First-principles data

Task: estimate the PBE0 result for Hg4 S1 Se2 Te1 in P3m1, trigonal (with the lattice vectors of Cd4SSe2Te).
Answer: computed smallest direct gap 0.724 eV

Q: What does PBE+D3(BJ) give for Mo3 Re1 S8 in Pmm2, orthorhombic?
A: The volume is 17.1 Å³ per atom.

Task: estimate the GGA-PBEsol result for PZT 50/50 in I4/m, tetragonal.
Answer: hole mass (harmonic mean over directions) 0.644 m_e

Q: What does GW (G0W0@PBE) give for Ba1 Cu2 S2 in I4/mmm, tetragonal?
A: The computed smallest direct gap is 0.909 eV.
Measurements on Ba1 Cu2 S2 (α, Pnma) find a band gap of 2.3 eV.